Simulation summary

Formula	Case	Theory	Remark	Thermodynamic energy threshold E_thr at 0 K [eV]
the gas-phase dissociative ionization e⁻ + Si(tBu)Cl3 → Si(tBu)Cl2 + Cl⁺ + 2 e⁻	-	B2GP-PLYP-D3(BJ)//ωB97X-D3(BJ)	not checked against measurements	17.62
gas-phase ion-pair formation e⁻ + CF3CHFCHF2 → CHF2CHF⁻ (as loosely held pieces) + CF3⁺ + e⁻	parent molecule: 1,1,1,2,3,3-hexafluoropropane	r2SCAN-D4//ωB97X-D3(BJ)	not checked against measurements	11.13
gas-phase reaction e + Co(CO)(NO)(N2) → N2⁺ + Co(CO)(NO) + 2e	-	B2GP-PLYP-D3(BJ)//ωB97X-D3(BJ)	not checked against measurements	16.21
gas-phase dissociative electron attachment e⁻ + NbO(OMe) → NbO⁻ + OCH3	-	r2SCAN-D4//ωB97X-D3(BJ)	not checked against measurements	3.21